V_O near the SiO2/Si(001) interface, at a depth of 1.5 Å in amorphous SiO2 from interface 2, 2-fold coordinated by Si
functional: HISS
remark: one site in one model; shallow levels aren't counted
defect charge stable across the Si bandgap: 0.00 e